Computed values

r2SCAN+rVV10 run on a free-standing (101) film of 8 cation layers cut from tetragonal (P42/nmc) ZrO2, indexed on a 3.6 × 3.6 × 5.2 Å cell, with 4 × (O replaced by 2 F) on each face per 45 Å² cell (remark: not checked against measurements; it may have no barrier to the lower form; only metastable) finished: cation interlayer distance d_7,8, counted from the higher-vacuum-level face = 3.117 Å
r2SCAN+rVV10 run on polar o-phase (Pca21) Hf0.5Zr0.5O2 (011) film with 8 layers of metal ions and vacuum on both sides, polarization along c, alternating Hf and Zr planes, 1×2 supercell, 1 O²⁻ moved from the negative to the positive surface per 75 Å² cell (remark: not checked against measurements) finished: d_7,8 (cation layers numbered from the P+ surface) = 1.603 Å